With r2SCAN+SOC, we obtain for BaNbO2(AsO4) (space group P2_1/c) a r2SCAN+SOC band gap of 4.13 eV.

With r2SCAN+SOC, we obtain for the cesium potassium gold phosphide Cs2K3AuP2 (space group P6_3/mmc) a r2SCAN+SOC band gap of 0.69 eV.

With r2SCAN+SOC, we obtain for Ca2MgAl2Si3O12 (space group P-1) a r2SCAN+SOC band gap of 5.86 eV.

With r2SCAN+SOC, we obtain for RbCdCl2F (space group P4/mmm) a r2SCAN+SOC band gap of 3.18 eV.

Calculations on thallium tetrafluoroaluminate (space group I4/mcm) with r2SCAN+SOC yield a r2SCAN+SOC band gap of 4.45 eV.

Calculations on the lithium calcium niobium oxide Li3Ca2NbO6 (space group C2/m) with r2SCAN+SOC yield a r2SCAN+SOC band gap of 4.32 eV.

Calculations on the calcium magnesium protactinium nitride Ca3MgPa2N6 (space group C2/m) with r2SCAN+SOC yield a r2SCAN+SOC band gap of 1.44 eV.

Calculations on magnesium cobalt hydride (space group P4/nmm) with r2SCAN+SOC yield a r2SCAN+SOC band gap of 0.39 eV. Measurements on it find a band gap of 2.0 eV (empty Mg p-states to valence band edge, X-ray absorption and emission).